one C atom replacing Si in the vicinity of the SiO2/4H-SiC(1-100) interface, mixed C/O coordination (1 C, 3 O), 0.3 Å inside a-SiO2 from interface 1 by hybrid DFT (HSE06) (remark: one site in one model; includes a wider rearrangement of the stack; involves a charge that breaks a bond of the interface's own; this method missed its lab check) → thermodynamic charge-state transition energy (0/-2) measured from the valence band top of 4H-SiC 2.90 eV, 0/-2 defect level measured down from the conduction-band bottom of 4H-SiC 0.23 eV, Fermi level above the amorphous SiO2 VBM at which charge states 0 and -2 have equal formation energy 5.06 eV, (0/-2) charge transition level below the CBM of amorphous SiO2 2.41 eV